DFT results

the nitrogen-on-oxygen substitutional defect in InGaZnO₄ (amorphous) (mean over 6 sites with 1 In + 1 Ga + 1 Zn around the replaced O) was studied in DFT-HSE06 (remark: a learned potential made the glass; not checked against measurements, and a related check on crystals missed; a single hole may be bound too weakly), where its effective U parameter (correlation energy) equals 0.01 eV.